Simulation summary

With DFT-LDA, we obtain for Sn4S2OSe3Te2 (#6) a N(E) within ~0.4 eV of E_F of 0.261 states/eV per atom. Calculations on C49 HfSi2 with DFT (PBEsol) yield a N(E) within ~0.4 eV of E_F of 0.261 states/eV per atom. Calculations on Zr5Si3 (Fmmm) with DFT (PBEsol) yield a N(E) within ~0.4 eV of E_F of 0.921 states/eV per atom. With HSE06 hybrid DFT, we obtain for an arsenic dopant on a germanium site in CaPtGeSi2 (#107) (1 in 9) a N(E) within ~0.4 eV of E_F of 0.235 states/eV per atom. With DFT (PBEsol), we obtain for Ir2NiO6 (P42/mnm) a N(E) within ~0.4 eV of E_F of 0.573 states/eV per atom, an electron spin polarization in an energy window around E_F of 17.43 % and a maximum atom-resolved spin moment of 0.995 Bohr magnetons. With BEEF-vdW, we obtain for a mercury dopant on a gallium site in MnFeNiGa (#216) (1 in 8) (remark: doubtful) a N(E) within ~0.4 eV of E_F of 0.818 states/eV per atom, an electron spin polarization in an energy window around E_F of 43.43 % and a total spin moment per cell of 31.76 Bohr magnetons. Calculations on a neutral germanium vacancy in Rh3Ge2 (#164) (30-atom cell) with HSE06 hybrid DFT (remark: doubtful) yield a N(E) within ~0.4 eV of E_F of 0.321 states/eV per atom. With MS-PBEl, we obtain for Co3Zn (#187) a N(E) within ~0.4 eV of E_F of 0.724 states/eV per atom, an electron spin polarization in an energy window around E_F of -49.23 % and a maximum atom-resolved spin moment of 1.839 Bohr magnetons. Calculations on a gallium dopant on a zinc site in ZnC (#194) (25% Ga) with OFR2 yield a N(E) within ~0.4 eV of E_F of 0.156 states/eV per atom. With TASK, we obtain for Pb substituting for Ti in Ti2AlN (P63/mmc) (2.78% Pb) a N(E) within ~0.4 eV of E_F of 0.393 states/eV per atom. With r2SCAN meta-GGA, we obtain for a nickel dopant on an aluminum site in YPd2Al (#194) (1 in 8) a N(E) within ~0.4 eV of E_F of 0.520 states/eV per atom. Calculations on a neutral carbon vacancy in Sc6C2PSe3 (#2) (36-atom cell) with DFT (PBEsol) yield a N(E) within ~0.4 eV of E_F of 0.302 states/eV per atom. With HSE06+D3(BJ), we obtain for an oxygen dopant on a sulfur site (site 2 of 4) in Hf4S4SeTe3 (#156) (1 in 12) a N(E) within ~0.4 eV of E_F of 0.161 states/eV per atom. With r2SCAN meta-GGA, we obtain for Fe substituting for Cr (site 1 of 2) in HfNb2Cr2N5 (R3m) (1 in 8) (remark: doubtful: the cells may differ in a second way, such as a distortion that only some of them made, so their differences needn't come from the stated change) a N(E) within ~0.4 eV of E_F of 0.329 states/eV per atom, an electron spin polarization in an energy window around E_F of -1.93 % and a total spin moment per cell of 21.54 Bohr magnetons. With r²SCAN+D3(BJ)-ATM, we obtain for La2Pd4GaAs3 (C222) a N(E) within ~0.4 eV of E_F of 0.436 states/eV per atom. With r2SCAN meta-GGA, we obtain for a cesium dopant on a barium site in BaRhCu2 (#160) (1 in 8) a N(E) within ~0.4 eV of E_F of 0.518 states/eV per atom. Calculations on Ti2CrCN2 (#107) with DFT-LDA (remark: not the ground state) yield a N(E) within ~0.4 eV of E_F of 0.388 states/eV per atom, an electron spin polarization in an energy window around E_F of 15.50 % and a maximum atom-resolved spin moment of 2.473 Bohr magnetons. With HSE06 hybrid DFT, we obtain for neutral nitrogen at an interstitial site in CaScS2 (#166) (28-atom cell) a N(E) within ~0.4 eV of E_F of 0.276 states/eV per atom. With SG4, we obtain for an yttrium dopant on a molybdenum site in MoP2 (#36) (1 in 12) a N(E) within ~0.4 eV of E_F of 0.261 states/eV per atom. With r²SCAN+SOC, we obtain for ScPt6Al (P4/mmm) a N(E) within ~0.4 eV of E_F of 0.550 states/eV per atom. Calculations on a neutral titanium vacancy in C49-TiSi2 (30-atom cell) with HSE06 hybrid DFT yield a N(E) within ~0.4 eV of E_F of 0.215 states/eV per atom. With r²SCAN+SOC, we obtain for a neutral magnesium vacancy in MgRh4Al3 (#123) (32-atom cell) a N(E) within ~0.4 eV of E_F of 0.254 states/eV per atom. With DFT-LDA, we obtain for Hg substituting for Al in Mg6ZnAl (P-6m2) (1 in 6) a N(E) within ~0.4 eV of E_F of 0.342 states/eV per atom. With r2SCAN meta-GGA, we obtain for a gold dopant on a palladium site in Mg3Pd3In (#166) (1 in 12) a N(E) within ~0.4 eV of E_F of 0.349 states/eV per atom.